1. monoclinic HfO2 (P21/c), Pd on Hf's site, net spin 1 μB at charge -1 and 0 μB at charge -2, in a metastable form at charge -2: DD-r²SCAN (remark: a lower electronic state was found; such values missed their lab check) vertical emission energy for radiative capture of an electron by the defect in charge state -1 1.63 eV, vertical optical transition energy for electron ionization at q = -2 3.85 eV